Q: What does DFT (PBEsol) give for NaTi15Al8N8 (P3m1)?
A: The mean density of states in a window of roughly ±0.4 eV centred on EF is 0.434 states/eV per atom.

Q: What does TASK give for a neutral interstitial nitrogen atom (N_i) in hexagonal SrPtGa (P-6m2, #187) (24-atom cell)?
A: The mean density of states in a window of roughly ±0.4 eV centred on EF is 0.453 states/eV per atom.

Q: What does DFT (r2SCAN) give for monoclinic La2I5 (P21/m, #11) (remark: doubtful)?
A: The mean density of states in a window of roughly ±0.4 eV centred on EF is 0.552 states/eV per atom.

Q: What does DFT (PBEsol) give for cobalt on the bismuth site (CoBi) (site 2 of 2) in rhombohedral barium bismuthate (1 in 6) (remark: doubtful: the moment doesn't fit the electron count, so bands are partly filled on this k-mesh)?
A: The mean density of states in a window of roughly ±0.4 eV centred on EF is 0.228 states/eV per atom, the spin polarization ratio near the Fermi energy is -55.74 %, the M_tot per cell is 1.542 μB and the largest atomic spin magnetic moment is 1.152 μB.

Q: What does HISS give for Pt5Cu3 (R-3m)?
A: The mean density of states in a window of roughly ±0.4 eV centred on EF is 0.415 states/eV per atom.

Q: What does r2SCAN+rVV10 give for anti-CdI2-type dititanium oxide?
A: The mean density of states in a window of roughly ±0.4 eV centred on EF is 0.362 states/eV per atom.

Q: What does r2SCAN+SOC give for a neutral interstitial carbon atom (C_i) in tetragonal Y2Zn2In (P4/mbm, #127) (30-atom cell)?
A: The mean density of states in a window of roughly ±0.4 eV centred on EF is 0.654 states/eV per atom.

Task: estimate the hybrid DFT (HSE06) result for Cu substituting for Si in Mn2Ni3Si (P63/mmc) (1 in 6).
Answer: mean density of states in a window of roughly ±0.4 eV centred on EF 0.333 states/eV per atom, spin polarization ratio near the Fermi energy -7.80 %, M_tot per cell 56.81 μB and largest atomic spin magnetic moment 4.261 μB